First-principles data

Within hybrid DFT (HSE06), Si_Zr–Si_Zr in monoclinic zirconia [P21/c, No. 14] (charge +1, spin 1/2, about C1 symmetry, nucleus: Zr with 7 O at 2.05 to 2.26 Å, 2.21 Å from the atom with the most spin) (remark: the isotropic part is numerically unsure by about 3 MHz; the isotropic part lacks core polarization) is found to have a ⁹¹Zr principal hyperfine coupling constant of smallest magnitude of 10.1 MHz, an A(⁹¹Zr) principal value (middle in magnitude) of 10.6 MHz and a zirconium-91 principal hyperfine coupling (largest in magnitude) of 12.5 MHz.